Relaxed structures from a DFT study of the reaction As (adatom) + P (top layer) → As (top layer) + P (adatom) (incorporation of an adatom) on clean GaP(110)

They can include metastable forms, forms that only their symmetry keeps from distorting, and reference structures, such as a clean host or a free molecule. Many lattices were held, and may come from another functional. Learned potentials proposed many of the starting structures, and made any amorphous part.

A slab (1 As, 30 Ga, 12 H and 30 P atoms, net moment 1 μB), relaxed in r2SCAN+rVV10 with the first 24 atoms held:
73
Lattice="11.5332 0 0 0 10.8736 0 0 0 22.5" pbc="T T F"
H 1.922 3.625 6
H 5.767 3.625 6
H 9.611 3.625 6
H 1.922 9.062 6
H 5.767 9.062 6
H 9.611 9.062 6
H 0 0.534 6.114
H 3.844 0.534 6.114
H 7.689 0.534 6.114
H 0 5.97 6.114
H 3.844 5.97 6.114
H 7.689 5.97 6.114
P 0 1.359 7.282
P 3.844 1.359 7.282
P 7.689 1.359 7.282
Ga 1.922 2.718 7.282
Ga 5.767 2.718 7.282
Ga 9.611 2.718 7.282
P 0 6.796 7.282
P 3.844 6.796 7.282
P 7.689 6.796 7.282
Ga 1.922 8.155 7.282
Ga 5.767 8.155 7.282
Ga 9.611 8.155 7.282
P 1.928 4.007 9.223
P 5.764 4.013 9.218
P 9.614 4.022 9.204
Ga 0.009 5.369 9.172
Ga 3.844 5.377 9.182
Ga 7.685 5.373 9.178
P 1.925 9.446 9.224
P 5.761 9.449 9.219
P 9.612 9.449 9.215
Ga 0.004 10.807 9.18
Ga 3.843 10.814 9.189
Ga 7.687 10.802 9.169
P 0.005 1.277 11.126
P 7.697 1.311 11.084
Ga 1.925 2.646 11.129
Ga 5.75 2.652 11.122
Ga 9.632 2.653 11.09
P 0.009 6.707 11.114
P 3.837 6.705 11.14
P 7.68 6.717 11.121
Ga 1.923 8.094 11.135
Ga 5.755 8.085 11.12
Ga 9.619 8.063 11.095
P 3.843 1.275 11.151
P 5.768 3.997 13.047
P 9.594 4.011 12.993
P 9.656 9.433 13.015
P 5.786 9.488 13.038
Ga 7.764 10.794 12.973
P 1.904 4.007 13.065
Ga 3.845 5.364 13.129
Ga 7.681 5.379 13.097
Ga 11.522 5.376 13.092
P 1.926 9.486 13.063
Ga 11.529 10.857 13.13
Ga 3.852 10.858 13.169
Ga 1.924 7.708 14.55
Ga 5.782 7.723 14.542
Ga 9.615 7.693 14.546
Ga 1.801 2.313 14.661
Ga 5.698 2.419 14.765
Ga 9.627 2.528 14.782
P 7.442 0.866 15.127
P 0.003 6.561 15.149
P 11.417 1.134 15.205
P 3.857 6.591 15.158
P 7.691 6.568 15.151
As 3.762 1.133 15.381
P 7.79 2.761 16.16

A slab (1 As, 30 Ga, 12 H and 30 P atoms, net moment 1 μB), relaxed in r2SCAN+rVV10 with the first 24 atoms held:
73
Lattice="11.5332 0 0 0 10.8736 0 0 0 22.5" pbc="T T F"
H 1.922 3.625 6
H 5.767 3.625 6
H 9.611 3.625 6
H 1.922 9.062 6
H 5.767 9.062 6
H 9.611 9.062 6
H 0 0.534 6.114
H 3.844 0.534 6.114
H 7.689 0.534 6.114
H 0 5.97 6.114
H 3.844 5.97 6.114
H 7.689 5.97 6.114
P 0 1.359 7.282
P 3.844 1.359 7.282
P 7.689 1.359 7.282
Ga 1.922 2.718 7.282
Ga 5.767 2.718 7.282
Ga 9.611 2.718 7.282
P 0 6.796 7.282
P 3.844 6.796 7.282
P 7.689 6.796 7.282
Ga 1.922 8.155 7.282
Ga 5.767 8.155 7.282
Ga 9.611 8.155 7.282
P 1.918 4.01 9.219
P 5.77 4.011 9.218
P 9.611 4.007 9.225
Ga 3.844 5.362 9.164
Ga 7.692 5.373 9.184
Ga 11.529 5.373 9.185
P 9.611 9.446 9.221
P 1.919 9.455 9.211
P 5.77 9.459 9.207
Ga 3.843 10.813 9.181
Ga 7.694 10.812 9.177
Ga 11.528 10.812 9.179
P 3.843 1.282 11.129
P 7.697 1.267 11.132
P 11.523 1.267 11.135
Ga 1.908 2.637 11.113
Ga 5.78 2.633 11.108
Ga 9.611 2.659 11.141
P 7.692 6.712 11.133
P 11.528 6.711 11.138
P 3.845 6.757 11.07
Ga 1.896 8.093 11.107
Ga 5.791 8.094 11.1
Ga 9.611 8.083 11.126
Ga 3.858 5.343 12.931
P 1.91 4.03 13.031
P 5.789 4.019 13.027
P 1.928 9.43 13.027
P 5.752 9.428 13.019
P 9.611 4.057 13.068
P 9.606 9.443 13.065
Ga 0.007 10.801 13.119
Ga 3.842 10.804 13.094
Ga 7.675 10.8 13.114
Ga 0.006 5.431 13.16
Ga 7.681 5.43 13.152
Ga 9.609 2.275 14.548
Ga 1.896 2.294 14.571
Ga 5.793 2.289 14.574
Ga 9.595 7.727 14.639
Ga 1.905 7.855 14.753
Ga 5.762 7.869 14.76
P 3.801 6.352 15.101
P 7.7 1.134 15.158
P 11.521 1.141 15.159
P 0.005 6.599 15.233
P 7.65 6.592 15.225
As 3.843 1.091 15.288
P 3.855 8.31 16.133

A slab (1 As, 30 Ga, 12 H and 30 P atoms, net moment 1 μB), relaxed in r2SCAN+rVV10 with the first 24 atoms held:
73
Lattice="11.5332 0 0 0 10.8736 0 0 0 22.5" pbc="T T F"
H 1.922 3.625 6
H 5.767 3.625 6
H 9.611 3.625 6
H 1.922 9.062 6
H 5.767 9.062 6
H 9.611 9.062 6
H 0 0.534 6.114
H 3.844 0.534 6.114
H 7.689 0.534 6.114
H 0 5.97 6.114
H 3.844 5.97 6.114
H 7.689 5.97 6.114
P 0 1.359 7.282
P 3.844 1.359 7.282
P 7.689 1.359 7.282
Ga 1.922 2.718 7.282
Ga 5.767 2.718 7.282
Ga 9.611 2.718 7.282
P 0 6.796 7.282
P 3.844 6.796 7.282
P 7.689 6.796 7.282
Ga 1.922 8.155 7.282
Ga 5.767 8.155 7.282
Ga 9.611 8.155 7.282
P 1.92 4.011 9.223
P 5.767 4.022 9.203
P 9.614 4.013 9.216
Ga 0.001 5.377 9.182
Ga 3.84 5.375 9.18
Ga 7.693 5.371 9.172
P 1.918 9.448 9.22
P 5.764 9.449 9.216
P 9.614 9.448 9.221
Ga 0 10.813 9.185
Ga 3.842 10.806 9.174
Ga 7.691 10.805 9.178
P 3.851 1.306 11.099
P 7.691 1.281 11.116
P 11.528 1.275 11.142
Ga 1.906 2.649 11.129
Ga 9.612 2.649 11.114
Ga 5.781 2.652 11.089
P 3.83 6.709 11.132
P 7.694 6.716 11.107
P 11.53 6.707 11.14
Ga 1.912 8.09 11.126
Ga 5.766 8.065 11.099
Ga 9.613 8.092 11.127
P 5.756 4.013 12.988
P 9.587 4.02 13.046
P 5.801 9.44 13.016
P 1.941 9.499 13.04
Ga 3.919 10.824 13.023
P 1.917 3.989 13.073
Ga 3.84 5.372 13.118
Ga 7.672 5.388 13.081
Ga 11.53 5.369 13.13
P 9.601 9.481 13.054
Ga 7.676 10.858 13.114
Ga 11.525 10.846 13.153
Ga 1.93 7.734 14.542
Ga 5.768 7.699 14.546
Ga 9.605 7.711 14.549
Ga 9.488 2.291 14.59
Ga 1.749 2.314 14.681
Ga 5.842 2.604 14.834
P 7.686 6.559 15.146
P 7.585 1.136 15.188
P 11.379 1.15 15.225
P 0.006 6.598 15.157
P 3.842 6.581 15.159
As 3.524 0.785 15.323
P 4.048 2.854 16.228

A slab (1 As, 30 Ga, 12 H and 30 P atoms, net moment 1 μB), relaxed in r2SCAN+rVV10 with the first 24 atoms held:
73
Lattice="11.5332 0 0 0 10.8736 0 0 0 22.5" pbc="T T F"
H 1.922 3.625 6
H 5.767 3.625 6
H 9.611 3.625 6
H 1.922 9.062 6
H 5.767 9.062 6
H 9.611 9.062 6
H 0 0.534 6.114
H 3.844 0.534 6.114
H 7.689 0.534 6.114
H 0 5.97 6.114
H 3.844 5.97 6.114
H 7.689 5.97 6.114
P 0 1.359 7.282
P 3.844 1.359 7.282
P 7.689 1.359 7.282
Ga 1.922 2.718 7.282
Ga 5.767 2.718 7.282
Ga 9.611 2.718 7.282
P 0 6.796 7.282
P 3.844 6.796 7.282
P 7.689 6.796 7.282
Ga 1.922 8.155 7.282
Ga 5.767 8.155 7.282
Ga 9.611 8.155 7.282
Ga 7.689 5.36 9.148
P 1.922 3.996 9.234
P 5.762 4.005 9.215
P 9.616 4.006 9.216
Ga 0.007 5.374 9.184
Ga 3.839 5.373 9.183
P 1.921 9.451 9.221
P 5.759 9.462 9.213
P 9.619 9.462 9.213
Ga 0.007 10.813 9.182
Ga 3.836 10.812 9.184
Ga 7.689 10.807 9.178
P 7.694 6.795 11.025
P 7.689 1.245 11.133
Ga 1.919 2.61 11.133
Ga 5.75 2.591 11.085
Ga 9.626 2.597 11.088
P 0.017 6.745 11.125
P 3.829 6.743 11.123
Ga 5.742 8.116 11.12
Ga 9.64 8.12 11.123
P -0.001 1.23 11.159
P 3.84 1.232 11.161
Ga 1.925 8.144 11.162
Ga 7.681 5.311 12.809
P 5.757 4.011 12.921
P 9.617 4.008 12.944
P 1.917 4.009 13.033
Ga -0.001 5.36 13.056
Ga 3.84 5.358 13.055
P 5.78 9.429 13.109
P 9.592 9.42 13.119
P 1.93 9.518 13.13
Ga 7.688 10.852 13.167
Ga 11.499 10.872 13.239
Ga 3.89 0.023 13.252
Ga 5.641 7.62 14.564
Ga 9.701 7.605 14.579
Ga 1.911 7.699 14.561
Ga 1.913 2.345 14.673
Ga 9.507 2.532 14.751
Ga 5.993 2.721 14.855
P 7.659 6.403 14.964
P 7.703 1.156 15.179
P 11.467 1.294 15.228
P 0.044 6.466 15.182
P 3.78 6.467 15.179
As 3.974 1.331 15.363
P 7.676 4.397 15.926

A slab (1 As, 30 Ga, 12 H and 30 P atoms, net moment 1 μB), relaxed in r2SCAN+rVV10 with the first 24 atoms held:
73
Lattice="11.5332 0 0 0 10.8736 0 0 0 22.5" pbc="T T F"
H 1.922 3.625 6
H 5.767 3.625 6
H 9.611 3.625 6
H 1.922 9.062 6
H 5.767 9.062 6
H 9.611 9.062 6
H 0 0.534 6.114
H 3.844 0.534 6.114
H 7.689 0.534 6.114
H 0 5.97 6.114
H 3.844 5.97 6.114
H 7.689 5.97 6.114
P 0 1.359 7.282
P 3.844 1.359 7.282
P 7.689 1.359 7.282
Ga 1.922 2.718 7.282
Ga 5.767 2.718 7.282
Ga 9.611 2.718 7.282
P 0 6.796 7.282
P 3.844 6.796 7.282
P 7.689 6.796 7.282
Ga 1.922 8.155 7.282
Ga 5.767 8.155 7.282
Ga 9.611 8.155 7.282
P 1.922 4.006 9.226
P 5.761 4.019 9.211
P 9.614 4.019 9.208
Ga 0.004 5.373 9.177
Ga 3.838 5.375 9.179
Ga 7.688 5.373 9.178
P 1.922 9.444 9.225
P 5.761 9.448 9.218
P 9.615 9.449 9.217
Ga 0.004 10.811 9.186
Ga 3.84 10.812 9.187
Ga 7.688 10.799 9.163
P 0.002 1.273 11.14
P 3.84 1.274 11.144
P 7.688 1.321 11.068
Ga 1.92 2.644 11.135
Ga 5.743 2.657 11.108
Ga 9.635 2.656 11.103
P 0.006 6.703 11.13
P 3.837 6.701 11.137
P 7.69 6.718 11.121
Ga 1.922 8.09 11.138
Ga 5.756 8.072 11.108
Ga 9.622 8.074 11.108
Ga 7.689 10.788 12.932
P 5.782 3.992 13.03
P 9.599 3.994 13.021
P 5.755 9.461 13.031
P 9.623 9.461 13.031
P 1.919 4.005 13.072
Ga 3.856 5.358 13.124
Ga 7.689 5.372 13.091
Ga 11.521 5.364 13.113
P 1.918 9.486 13.064
Ga 3.849 10.854 13.156
Ga 11.524 10.862 13.159
Ga 1.922 7.707 14.548
Ga 5.774 7.704 14.546
Ga 9.605 7.705 14.547
Ga 1.887 2.308 14.671
Ga 9.624 2.431 14.757
Ga 5.796 2.457 14.793
P 7.702 0.922 15.104
P 7.69 6.562 15.149
P 11.495 1.15 15.236
P 3.849 6.578 15.159
P 11.528 6.575 15.154
As 3.869 1.118 15.363
P 7.728 2.873 16.15

A slab (1 As, 30 Ga, 12 H and 30 P atoms, net moment 1 μB), relaxed in r2SCAN+rVV10 with the first 24 atoms held:
73
Lattice="11.5332 0 0 0 10.8736 0 0 0 22.5" pbc="T T F"
H 1.922 3.625 6
H 5.767 3.625 6
H 9.611 3.625 6
H 1.922 9.062 6
H 5.767 9.062 6
H 9.611 9.062 6
H 0 0.534 6.114
H 3.844 0.534 6.114
H 7.689 0.534 6.114
H 0 5.97 6.114
H 3.844 5.97 6.114
H 7.689 5.97 6.114
P 0 1.359 7.282
P 3.844 1.359 7.282
P 7.689 1.359 7.282
Ga 1.922 2.718 7.282
Ga 5.767 2.718 7.282
Ga 9.611 2.718 7.282
P 0 6.796 7.282
P 3.844 6.796 7.282
P 7.689 6.796 7.282
Ga 1.922 8.155 7.282
Ga 5.767 8.155 7.282
Ga 9.611 8.155 7.282
P 1.924 4.013 9.222
P 5.758 4.023 9.215
P 9.619 4.025 9.212
Ga 0.009 5.374 9.182
Ga 3.838 5.376 9.183
Ga 7.688 5.369 9.177
P 1.923 9.432 9.236
P 5.761 9.444 9.216
P 9.616 9.445 9.213
Ga 0.007 10.811 9.184
Ga 3.837 10.812 9.187
Ga 7.689 10.799 9.15
P 7.688 1.36 11.03
P 0.016 1.309 11.124
P 3.827 1.309 11.132
Ga 5.739 2.682 11.127
Ga 9.638 2.684 11.122
P 7.69 6.683 11.129
Ga 1.922 8.047 11.136
Ga 5.75 8.03 11.084
Ga 9.629 8.032 11.08
Ga 1.92 2.711 11.167
P 0.002 6.669 11.155
P 3.843 6.665 11.161
Ga 7.694 10.744 12.811
P 5.761 9.443 12.933
P 9.624 9.446 12.925
P 1.922 9.448 13.035
P 5.783 3.984 13.122
P 9.596 3.993 13.112
P 1.912 4.088 13.135
Ga 0.004 10.801 13.056
Ga 3.846 10.793 13.059
Ga 3.881 5.443 13.249
Ga 7.687 5.412 13.159
Ga 11.487 5.464 13.248
Ga 5.697 2.187 14.609
Ga 9.719 2.178 14.562
Ga 1.893 2.291 14.595
Ga 1.912 7.762 14.654
Ga 5.901 8.017 14.777
Ga 9.455 8.066 14.802
P 7.714 0.958 14.965
P 0.04 1.032 15.184
P 7.689 6.589 15.172
P 3.917 6.757 15.23
P 11.436 6.773 15.231
As 3.788 0.99 15.321
P 7.71 9.816 15.911

A slab (1 As, 30 Ga, 12 H and 30 P atoms, net moment 1 μB), relaxed in r2SCAN+rVV10 with the first 24 atoms held:
73
Lattice="11.5332 0 0 0 10.8736 0 0 0 22.5" pbc="T T F"
H 1.922 3.625 6
H 5.767 3.625 6
H 9.611 3.625 6
H 1.922 9.062 6
H 5.767 9.062 6
H 9.611 9.062 6
H 0 0.534 6.114
H 3.844 0.534 6.114
H 7.689 0.534 6.114
H 0 5.97 6.114
H 3.844 5.97 6.114
H 7.689 5.97 6.114
P 0 1.359 7.282
P 3.844 1.359 7.282
P 7.689 1.359 7.282
Ga 1.922 2.718 7.282
Ga 5.767 2.718 7.282
Ga 9.611 2.718 7.282
P 0 6.796 7.282
P 3.844 6.796 7.282
P 7.689 6.796 7.282
Ga 1.922 8.155 7.282
Ga 5.767 8.155 7.282
Ga 9.611 8.155 7.282
Ga 3.844 5.361 9.15
P 1.918 4.005 9.217
P 5.771 4.006 9.217
P 9.611 3.995 9.233
Ga 7.695 5.372 9.183
Ga 11.526 5.373 9.183
P 1.914 9.461 9.213
P 5.775 9.462 9.213
P 9.61 9.451 9.221
Ga 3.844 10.807 9.179
Ga 7.696 10.813 9.183
Ga 11.526 10.813 9.183
P 3.843 6.795 11.031
P 3.843 1.245 11.137
Ga 1.904 2.594 11.088
Ga 5.784 2.593 11.088
Ga 9.611 2.611 11.134
P 7.706 6.744 11.122
P 11.514 6.744 11.123
Ga 1.891 8.116 11.121
Ga 5.796 8.116 11.12
P 7.691 1.231 11.159
P 11.531 1.231 11.159
Ga 9.61 8.15 11.165
Ga 3.843 5.311 12.817
P 1.913 4.007 12.936
P 5.774 4.008 12.934
P 9.61 4.013 13.031
Ga 7.689 5.361 13.053
Ga 11.531 5.361 13.054
P 1.93 9.419 13.113
P 5.757 9.421 13.112
P 9.61 9.527 13.137
Ga 3.843 10.829 13.154
Ga 0.041 0.022 13.252
Ga 7.647 0.023 13.253
Ga 9.608 2.329 14.647
Ga 1.816 7.608 14.575
Ga 5.87 7.608 14.571
Ga 9.61 7.703 14.562
Ga 2.045 2.633 14.823
Ga 5.637 2.64 14.825
P 3.843 6.398 14.971
P 0.074 1.336 15.233
P 7.609 1.339 15.234
P 7.742 6.466 15.179
P 11.476 6.466 15.18
As 3.843 1.087 15.302
P 3.844 4.38 15.932

A slab (1 As, 30 Ga, 12 H and 30 P atoms, net moment 1 μB), relaxed in r2SCAN+rVV10 with the first 24 atoms held:
73
Lattice="11.5332 0 0 0 10.8736 0 0 0 22.5" pbc="T T F"
H 1.922 3.625 6
H 5.767 3.625 6
H 9.611 3.625 6
H 1.922 9.062 6
H 5.767 9.062 6
H 9.611 9.062 6
H 0 0.534 6.114
H 3.844 0.534 6.114
H 7.689 0.534 6.114
H 0 5.97 6.114
H 3.844 5.97 6.114
H 7.689 5.97 6.114
P 0 1.359 7.282
P 3.844 1.359 7.282
P 7.689 1.359 7.282
Ga 1.922 2.718 7.282
Ga 5.767 2.718 7.282
Ga 9.611 2.718 7.282
P 0 6.796 7.282
P 3.844 6.796 7.282
P 7.689 6.796 7.282
Ga 1.922 8.155 7.282
Ga 5.767 8.155 7.282
Ga 9.611 8.155 7.282
P 1.915 4.022 9.215
P 5.775 4.024 9.213
P 9.611 4.013 9.22
Ga 3.844 5.369 9.177
Ga 7.696 5.375 9.183
Ga 11.527 5.374 9.183
P 1.918 9.444 9.216
P 5.77 9.444 9.216
P 9.611 9.434 9.233
Ga 3.844 10.8 9.154
Ga 7.695 10.81 9.183
Ga 11.527 10.81 9.183
P 3.845 1.352 11.043
P 7.706 1.303 11.126
P 11.516 1.302 11.127
Ga 1.894 2.675 11.124
Ga 5.795 2.675 11.12
P 3.843 6.685 11.129
Ga 1.904 8.037 11.09
Ga 5.783 8.036 11.09
Ga 9.611 8.051 11.133
Ga 9.612 2.707 11.163
P 7.691 6.673 11.154
P 11.53 6.673 11.154
Ga 3.845 10.745 12.837
P 1.916 9.437 12.948
P 5.774 9.437 12.947
P 9.611 9.442 13.039
P 1.927 3.995 13.106
P 5.762 3.997 13.102
P 9.613 4.09 13.128
Ga 3.844 5.404 13.148
Ga 0 10.79 13.06
Ga 7.689 10.791 13.058
Ga 0.038 5.464 13.242
Ga 7.654 5.463 13.242
Ga 1.764 2.212 14.589
Ga 5.92 2.212 14.58
Ga 9.61 2.27 14.554
Ga 9.614 7.76 14.665
Ga 2.077 8.03 14.822
Ga 5.618 8.03 14.82
As 3.843 0.977 15.085
P 7.759 1.034 15.181
P 11.458 1.031 15.184
P 3.847 6.549 15.172
P 0.086 6.755 15.236
P 7.608 6.755 15.236
P 3.845 9.628 15.96
